Calculated properties

According to r2SCAN+rVV10 on r2SCAN geometries, an extra Ga atom in hydrogenated amorphous carbon (a-C:H) with 36% H (Fermi level at mid-gap) (remark: not checked against measurements; the glass is a bond-switching model; no lower charge was tried; charge or spin leaves the guest in some cells) has a preferred charge state of 0.00 e.

At the r2SCAN+rVV10 level, the reaction Al-O + CH3OH → Al-OCH3 + H-O of one molecule with one Al-O bond in Al2O3 (amorphous) (at one 1.81 Å bond picked as typical, with the attacked Al bonded to 4 O, and the leaving O to 4 Al at angles of 105°, 106° and 109° to the bond, in the product) (remark: a learned potential made the glass; other bonds change too) shows an internuclear distance r between the attacked aluminum and the leaving oxygen of 3.04 Å, a d(Al–O) between the attacked atom and the O from the molecule of 1.81 Å, an interatomic distance between the reacting molecule's O and the migrating H of 3.05 Å and a distance between the leaving O and the transferred H of 0.98 Å.